Q: What does r2SCAN give for the sulfur-hydrogen pair (S_O–H_i) in monoclinic HfO2 (defect charge -1, O site with CN = 3, host d(O–Hf) = 2.04–2.14 Å) (remark: such values missed their lab check, which had only other elements; the frozen core may make Hf's shifts 10 to 20% too large)?
A: The initial-state Hf 4f binding-energy shift from the perfect crystal (one atom 1.8 Å from the defect's centre) is -0.73 eV, the initial-state Hf 4f binding-energy shift from the perfect crystal (one atom 2.0 Å from the defect's centre) is -0.01 eV, the initial-state Hf 4f binding-energy shift from the perfect crystal (one atom 2.8 Å from the defect's centre) is -0.19 eV and the initial-state Hf 4f binding-energy shift from the perfect crystal (one atom 3.7 Å from the defect's centre) is -0.14 eV.